Task: estimate the transition-state theory on optB88-vdW//r²SCAN+rVV10 result for tetrakis(dimethylamido)hafnium adsorbed on a full inhibitor layer of butylphosphonic acid (bound by BuPO3H2 → PC4H10O3* + ½ H2; 5.4 per nm²), less one molecule per cell, on bare Cu(111) (1.48 nm² cell, gas at 10 Pa) (remark: not checked against measurements; the reference layer relaxed to a lower form; with estimated vibrations).
Answer: base-10 logarithm of the equilibrium fractional coverage of the intact adsorbate at 250 °C, without reactions -8.9

Task: estimate the rev-vdW-DF2 result for In-site Ga in free-standing InSe single layer (remark: such values missed their lab check).
Answer: charge-state transition level (2+/+) referenced to the VBM -1.11 eV, charge-state transition level (2+/+) under the CBM 2.57 eV, Fermi-level position of the +2/+1 charge-state transition, with the vacuum level as zero -7.27 eV, charge-state transition level (+/0) referenced to the VBM -0.27 eV, charge-state transition level (+/0) under the CBM 1.73 eV and Fermi-level position of the +1/0 charge-state transition, with the vacuum level as zero -6.43 eV

Q: What does CCSD(T)//ωB97X-D3(BJ) give for gaseous SnH3(vinyl) (name: trihydrido(vinyl)tin) (remark: not checked against measurements; the ion is at best metastable)?
A: The EA (adiabatic) is -0.51 eV and the vertical detachment energy (VDE) of the anion is 0.79 eV.

Task: estimate the PBE0-D3(BJ) result for the gas-phase reaction ZnMeCl → ZnMe + Cl.
Answer: enthalpy of bond dissociation at 298 K 450.3 kJ mol⁻¹ and reaction entropy at a temperature of 298 K and a pressure of 1 bar 130 J/(mol K)

Q: What does HSE06 + Boltzmann transport with a constant relaxation time give for LuSi (Cmcm) (r²SCAN geometry, c < a < b setting) (remark: the same calculation in r2SCAN missed its lab check on Hall coefficients for a constant mean free path; so anisotropic that a polycrystal's value can lie far from the mean)?
A: The initial slope dρ_H/dB of the ordinary Hall resistivity for B ∥ a at 295 K (negative if electron-like) is 0.595 ×10⁻¹⁰ m³/C, the ordinary Hall coefficient R0 at 295 K in a weak field parallel to b (negative for electron-like carriers) is 3.74 ×10⁻¹⁰ m³/C, the low-field ordinary RH (295 K, H ∥ c) is 6.13 ×10⁻¹⁰ m³/C and the direction-averaged ordinary low-field Hall coefficient RH at 295 K (negative for electrons) is 3.49 ×10⁻¹⁰ m³/C.

Task: estimate the transition-state theory on r²SCAN+rVV10 result for a single Ru adatom on Rh(111) with a quarter monolayer of C (remark: not checked against measurements; the adatom is metastable, as it's lower once it enters or rearranges the surface; the slab's magnetism may be an artefact; the added element's arrangement is assumed; the prefactor is assumed, and may be tenfold off).
Answer: hopping rate per path in the easiest direction at 25 °C 1.8e-16 s⁻¹, hopping rate per path in the easiest direction at 100 °C 1.2e-10 s⁻¹, hopping rate per path in the easiest direction at 250 °C 0.00060 s⁻¹ and hopping rate per path in the easiest direction at 400 °C 3.2 s⁻¹

Task: estimate the DLPNO-CCSD(T)/CBS//B3LYP-D4 plus ωB97M-V/SMD solvation with no outer waters result for [Sn(H2O)5]²⁺ + NH3 = [Sn(NH3)(H2O)5]²⁺ (aqueous) (remark: the same calculation in ωB97M-V/SMD missed its lab check; the method's mean absolute error on like measurements is 9.5 log units).
Answer: binding constant expressed as log10 K at 25 °C 4.9

Q: What does r²SCAN give for substitutional B on the C site next to an interstitial H atom in 4H-SiC (P63mc) (4H polytype, charge 0, Cs symmetry, local vibrational mode: the highest of 2, mainly a stretch of B-H)?
A: The anharmonic fundamental wavenumber without mode coupling is 2483 cm^-1, the first overtone ν02 (anharmonic) is 4869 cm^-1, the anharmonic fundamental frequency with H replaced by D is 1848 cm^-1, the anharmonic H/D frequency ratio is 1.344 and the relative anharmonic shift from the harmonic wavenumber is -3.8 %.

Task: estimate the r²SCAN+rVV10 result for the reaction 1/2 N2(g) → N(surface) on bare Al(110) following nitrogen adsorption, 8.9 × 10¹⁴ cm⁻² N added (A = 0.90 nm² per surface cell) (remark: this method missed its lab check; a rebuilt layer, which a real surface needn't reach).
Answer: mean ΔE_rxn from zero up to this coverage -2.00 eV and avg. reaction energy, initial coverage 6.7 nm⁻², final coverage as stated -2.24 eV

Task: estimate the harmonic transition-state theory on RPBE//rev-vdW-DF2 result for *AlH(CH3)Cl → *Al(CH3)Cl + *H on theta-CuAl2(001) (Al-terminated).
Answer: decadic logarithm of the forward rate coefficient in s⁻¹ at 200 °C 8.3, decadic logarithm of the forward rate coefficient in s⁻¹ at 300 °C 9.1, decadic logarithm of the forward rate coefficient in s⁻¹ at 400 °C 9.7, log10(k_rev/s⁻¹) at 300 °C, per site at unit coverages 10.3 and common logarithm of the reaction probability per molecule striking the surface from the gas at 300 °C 0.0

Task: estimate the LAK ΔSCF on r²SCAN geometries result for a Pt atom (bonded to 12 Pt at 2.74 to 2.85 Å; 4.6 Å into the electrode from the electrode's outer plane) in a stack of monoclinic HfO2(010) between Pt(111) electrodes (remark: atoms' shifts narrowly missed their lab check; one small model of the interface).
Answer: Pt 4f BE shift vs. the electrode-interior average -0.01 eV

Task: estimate the GGA-PBEsol result for the (101) twin boundary in m-HfO2 (remark: from thin grains and few k-points, so it can be tenths of an eV off).
Answer: position of the highest occupied level relative to the bulk valence band edge -0.03 eV and lowest unoccupied state relative to the bulk CB minimum 0.19 eV

Task: estimate the PBE0-D3(BJ)//ωB97X-D3(BJ) result for gaseous SiF3O (name: trifluorosiloxy radical).
Answer: ionization energy (adiabatic) 12.58 eV

Task: estimate the HISS result for Cr on a lattice site in Si-I (spin state with total moment 2 μB for defect charge 0 and 3 μB for defect charge -1) (remark: may be a broken-symmetry spin state; such values missed their lab check).
Answer: photon energy of vertical emission on electron capture at charge 0, if radiative 0.24 eV, vertical optical ionization energy, electron to the conduction band, initial charge state -1 0.53 eV, vertical luminescence energy for valence-band hole capture, initial defect charge -1 0.89 eV and vertical photoionization energy for hole emission from charge state 0 1.19 eV

Task: estimate the rev-vdW-DF2//r²SCAN+rVV10 result for the removal of one surface atom as WF4(g) on bare W(110) following fluorine adsorption, 14.2 × 10¹⁴ cm⁻² F added (A = 0.85 nm² per surface cell) (remark: not checked against measurements; an upper bound).
Answer: E_rem, lowest value among the sites found, any ligands sourced from the surface 4.97 eV

Q: What does LC-ωPBE-D3(BJ)/SMD//B3LYP-D4 give for the aqueous cleavage of the Si-O bond of SiF-O at a corner of the cage Si4O6, whose other corners bear H (a cluster model of SiO2) by HF2⁻ (explicit solvation by 3 further H2O, 1 mol dm⁻³ etchant, by an associative mechanism) (remark: this method missed its lab check; in ωB97M-V/SMD it lies below a neighboring minimum, so is no barrier from that side)?
A: The Gibbs energy of the third activated complex (breaking of the Si-O bond and transfer of H) minus that of the separated reactants at 25 °C is -33.9 kJ mol⁻¹.

Q: What does r²SCAN with semicore states give for an In atom (bonded to 6 O at 2.11 to 2.34 Å) in amorphous 2:1:2 indium-gallium-zinc oxide (pristine structure from quench run 4) (remark: such values missed their lab check, which had only other elements; a learned potential made the glass)?
A: The ¹¹⁵In NQCC (C_Q) is 205 MHz.

Q: What does LAK on r²SCAN geometries give for an O atom (bonded to 1 In, 2 Ga and 1 Zn at 1.93 to 2.40 Å) in amorphous phase of InGaZnO4 (3 K/ps quench) (pristine structure from quench run 4) (remark: such values missed their lab check; a learned potential made the glass)?
A: The ¹⁷O QCC (C_Q) is -2.52 MHz.

Task: estimate the optB88-vdW//rev-vdW-DF2 result for the reaction Ru(tmm)(CO)2* → Ru(tmm)(CO)* + CO* on Al-terminated RuAl(100) (tmm: trimethylenemethane) (remark: the same calculation in rev-vdW-DF2 missed its lab check; a bond is so stretched that an adsorbate may be little more than its pieces; the barrier may be far too high, as the path may not begin at the reactant's lowest pose).
Answer: activation energy from the adsorbed reactant 1.34 eV

Q: What does B3LYP-D4/C-PCM give for the transition state in the aqueous cleavage of the Sn-O bond of Sn(CH3)(OH)2-OSn(OH)2CH3 (a cluster model of a tin-oxo resist) by water (3 further explicit waters, in pure water, hydrolysis; at this point: Sn-O breaks)?
A: The internuclear distance of the scissile Sn–O bond to the leaving group is 2.846 Å and the imaginary frequency magnitude is 93 cm^-1.

Q: What does PBE0-D3(BJ) give for gaseous Ti(NMe2)3(NC4H8) (NC4H8: pyrrolidino)?
A: The dipole moment μ is 0.29 D, the E_HOMO is -5.76 eV, the computed HOMO-LUMO separation is 5.33 eV, the E_ZPE is 953.6 kJ mol⁻¹, the entropy at 298 K and standard pressure is 640 J/(mol K) and the harmonic IR peak position of the most intense band is 2963 cm^-1.

Task: estimate the binary-encounter-Bethe (BEB) theory on Hartree-Fock orbitals with an ωB97M-V threshold result for gaseous iPrCpH (name: 1-isopropylcyclopentadiene) (remark: not checked against measurements).
Answer: total electron ionization cross section at 50 eV 17.8 Å², total electron ionization cross section at 70 eV 18.9 Å², total electron ionization cross section at 100 eV 18.4 Å², total electron ionization cross section at 200 eV 14.6 Å², total electron ionization cross section at 500 eV 8.51 Å² and total electron ionization cross section at 1000 eV 5.15 Å²

Q: What does r²SCAN give for Pca2₁ HfO2 with 6.25% Si on the cation sites ((111) film, -2% biaxial strain, Hf30Si2O64 SQS cell, homogeneous polarization switching with polar and spacer layers interchanged) (remark: the same calculation in r2SCAN+rVV10 missed its lab check; another path to the same state is lower; real films switch at far lower fields)?
A: The ideal coercive field from the steepest point of the switching energy profile, forward is 5.0 MV/cm and the intrinsic Ec from the steepest slope of the path (backward) is 5.0 MV/cm.

Task: estimate the r²SCAN ΔSCF on r²SCAN+rVV10 geometries result for a surface Ni atom (bonded to 6 Al and 4 Ni, and to O of the adsorbate; 0.1 Å below the adsorbate-free surface's top heavy atom) beside reacted acetic acid (split into C2H3O (on Al and Ni) and OH (on Al and Ni)) on pristine NiAl(110) (surface coverage 1.08 nm⁻²) (remark: its lab check passed, but had no case like this; other products may be lower).
Answer: binding energy Eb of the nickel 2p3/2 level with respect to the Fermi energy after calibration to one experimental line 852.37 eV, Ni 2p3/2 CLS relative to the substrate component -0.50 eV, initial-state contribution to the Ni 2p3/2 core-level shift relative to the substrate peak -0.31 eV and Ni 2p3/2 final-state shift vs. the substrate line -0.19 eV